First-principles data

crystal	symmetry	functional	result
CaPd5Sn	P4/mmm	r2SCAN	Bader volume averaged over Ca sites 11.5 Å³; Bader volume averaged over Pd sites 19.6 Å³; Bader volume averaged over Sn sites 16.5 Å³
(NH4)2Co(H2P2O7)2·2H2O	P-1, #2	r2SCAN+U+rVV10	Bader volume averaged over N sites 15.9 Å³; Bader volume averaged over H sites 2.0 Å³; Bader volume averaged over Co sites 9.1 Å³; Bader volume averaged over P sites 2.9 Å³; Bader volume averaged over O sites 16.6 Å³
Hf2ZrZn9	R-3m	r2SCAN	Bader volume averaged over Hf sites 16.4 Å³; Bader volume averaged over Zr sites 17.2 Å³; Bader volume averaged over Zn sites 15.3 Å³
Na10YbSn12	I-43m, #217	r2SCAN	Bader volume averaged over Na sites 11.7 Å³; Bader volume averaged over Yb sites 18.9 Å³; Bader volume averaged over Sn sites 47.1 Å³
CsNpWO6	Imma	r2SCAN+U	Bader volume averaged over Cs sites 39.7 Å³; Bader volume averaged over Np sites 15.1 Å³; Bader volume averaged over W sites 8.5 Å³; Bader volume averaged over O sites 15.6 Å³
La3RhZn	C2/m	r2SCAN	Bader volume averaged over La sites 27.6 Å³; Bader volume averaged over Rh sites 28.2 Å³; Bader volume averaged over Zn sites 29.7 Å³
CsSb2O4(PO4)	C2/m	r2SCAN	Bader volume averaged over Cs sites 36.6 Å³; Bader volume averaged over Sb sites 8.8 Å³; Bader volume averaged over P sites 2.7 Å³; Bader volume averaged over O sites 15.7 Å³
Cs2KLaCl6	P21/c, #14	r2SCAN+rVV10	Bader volume averaged over Cs sites 40.1 Å³; Bader volume averaged over K sites 20.4 Å³; Bader volume averaged over La sites 20.5 Å³; Bader volume averaged over Cl sites 38.1 Å³
Rb2CePd3S6	Fmmm, #69	r2SCAN+rVV10	Bader volume averaged over Rb sites 27.2 Å³; Bader volume averaged over Ce sites 18.1 Å³; Bader volume averaged over Pd sites 19.7 Å³; Bader volume averaged over S sites 27.4 Å³
RbNbOCl4	C2	r2SCAN+rVV10	Bader volume averaged over Rb sites 26.0 Å³; Bader volume averaged over Nb sites 10.5 Å³; Bader volume averaged over O sites 15.2 Å³; Bader volume averaged over Cl sites 30.0 Å³
DyIr3B2	P6/mmm, #191	r2SCAN	Bader volume averaged over Dy sites 14.5 Å³; Bader volume averaged over Ir sites 17.2 Å³; Bader volume averaged over B sites 6.9 Å³
Y3RhIn5	P-62m, #189	r2SCAN	Bader volume averaged over Y sites 17.5 Å³; Bader volume averaged over Rh sites 24.6 Å³; Bader volume averaged over In sites 27.7 Å³